{"formula": "Cu2RhSc3", "case": "(10-10)-oriented slab, about 8 Å thick ({211} on the underlying cubic axes), with Ni for the outermost Cu", "xc": "HSE06", "density of states N(E) averaged over approximately EF ± 0.2 eV [states/eV per atom]": 0.619}
{"formula": "Cu3Ir2", "sg": "R-3m, rhombohedral", "case": "(10-11)-oriented surface, 6.9 Å film", "xc": "HISS", "density of states N(E) averaged over approximately EF ± 0.2 eV [states/eV per atom]": 0.379}
{"formula": "Bi2La4AsN2", "sg": "C2/m, monoclinic", "case": "(010)-oriented surface, 4.2 Å film", "xc": "HSE06", "density of states N(E) averaged over approximately EF ± 0.2 eV [states/eV per atom]": 0.477}
{"formula": "Mg8Ga", "sg": "I4/mmm", "case": "(001) surface, 6.6 Å film", "xc": "PBEsol", "density of states N(E) averaged over approximately EF ± 0.2 eV [states/eV per atom]": 0.614}